Within r2SCAN+rVV10, BaPb2GeCl8 [P2/m] is found to have a nearest-neighbour Ge–Cl distance of 2.76 angstrom, a nearest-neighbour Pb–Cl distance of 2.92 angstrom and a nearest-neighbour Ba–Cl distance of 3.05 angstrom. CrNiAl2 [P4/mmm] was studied in r2SCAN, where its imaginary part of the interband dielectric function at 3 eV equals 14 and its imaginary part of the interband dielectric function at 5 eV equals 10. Within r2SCAN, YMgPt2 [P4/mmm] is found to have a mean net atomic charge of Y from Bader analysis of 1.75 e, a mean net atomic charge of Mg from Bader analysis of 1.61 e and a mean net atomic charge of Pt from Bader analysis of -1.68 e. Within r2SCAN, TlFeS2 [C2/m] is found to have a conduction-band effective mass along the bc-plane normal of 3.1 m0, a conduction-band effective mass along b of 3.4 m0 and an electron effective mass m_e* along the c direction of 4.4 m0. Zr4AuAs [P4/mcc] was studied in r2SCAN, where its mean net atomic charge of Zr from Bader analysis equals 0.84 e, its mean net atomic charge of Au from Bader analysis equals -1.78 e and its mean net atomic charge of As from Bader analysis equals -1.56 e. Within HSE06, Ba3ZnP3 [Cmce] is found to have a calculated bandgap of 0.0 eV. Pd5Sb [C2/m] was studied in r2SCAN, where its elastic stiffness constant C11 equals 247 GPa, its elastic stiffness constant C12 equals 151 GPa, its elastic stiffness constant C13 equals 127 GPa, its elastic stiffness constant C22 equals 206 GPa, its elastic stiffness constant C23 equals 151 GPa and its elastic stiffness constant C33 equals 237 GPa. KYbSiS4 [P21] was studied in r2SCAN, where its electron effective mass equals 24.00 m0. Within r2SCAN+U, YNi7O12 [Im-3] is found to have an imaginary part of the interband dielectric function at 0.5 eV of 23, an imaginary part of the interband dielectric function at 0.75 eV of 15, an imaginary part of the interband dielectric function at 1 eV of 8.7, an imaginary part of the interband dielectric function at 1.25 eV of 11, an imaginary part of the interband dielectric function at 1.5 eV of 8.4 and an imaginary part of the interband dielectric function at 2 eV of 5.7. HfCo2Ir [P4/mmm] was studied in r2SCAN, where its spectral position of the reflectivity minimum equals 720 nm and its dip reflectivity R_dip equals 53 %. Within r2SCAN, CsBr2F7 [P21/c] is found to have a VB1–VB2 splitting of 0.00 eV. Pd3Pt5 [R-3m] was studied in r2SCAN, where its Pd–Pd nearest-neighbor distance equals 2.77 angstrom, its nearest-neighbour Pd–Pt distance equals 2.77 angstrom and its Pt–Pt nearest-neighbor distance equals 2.77 angstrom. Within HSE06, ZnPuF6 [Fm-3m] is found to have a calculated bandgap of 4.0 eV. Within r2SCAN, Zr3MnCo7Ir [R3m] is found to have a DOS(E_F) (with SOC) of 0.81 per eV per atom and a cohesion energy calculated with SO coupling of 5.20 eV per atom. La2Ag7Al3 [P2/m] was studied in r2SCAN, where its ρλ along the worst axis equals 20.0 ×10⁻¹⁶ Ω m². CoRhF6 [C2] was studied in r2SCAN+U, where its energy above the hull (EAH) equals 10 meV atom⁻¹ and its theoretical density equals 4.87 g/cc. Within r2SCAN+rVV10, CH7N5O3 [P-1] is found to have a zz component of the C electric-field-gradient tensor in its principal axis system of 2.62 ×10²¹ V/m² and an asymmetry parameter η of the C EFG tensor of 0.16. Tb7PtI12 [R-3] was studied in r2SCAN+rVV10, where its mean net atomic charge of Tb from Bader analysis equals 1.66 e, its mean net atomic charge of Pt from Bader analysis equals -3.13 e and its mean net atomic charge of I from Bader analysis equals -0.71 e. Within r2SCAN+rVV10, KGaSb4 [Pnma] is found to have a linear pressure coefficient of E_g of -8.5 meV/GPa, a calculated bandgap volume deformation potential α_V of 0.21 eV, a calculated hydrostatic deformation potential of the lowest direct gap (dE/d ln V) of 0.21 eV and a K of 25.0 GPa. Within r2SCAN, La2CuZn3Ge4 [P-4m2] is found to have a CIELAB lightness L* of 80, a CIELAB a* (+ red, − green) of 1, a b* (CIELAB color) of -1 and a metric chroma C*_ab of 2. C14H18Cl2N2S2 [P21/c] was studied in HSE06, where its calculated bandgap equals 3.2 eV. Within r2SCAN, CuSbSe [P213] is found to have a mean net atomic charge of Cu from Bader analysis of 0.21 e, a mean net atomic charge of Sb from Bader analysis of 0.43 e and a mean net atomic charge of Se from Bader analysis of -0.64 e. Within r2SCAN+rVV10, Sr3Pd2Sb3 [Cmcm] is found to have a nearest-neighbour Pd–Sb distance of 2.71 angstrom and a nearest-neighbour Sr–Sb distance of 3.28 angstrom. SrNi2Sn [Pmma] was studied in r2SCAN, where its mean atomic volume equals 20 Å3/atom.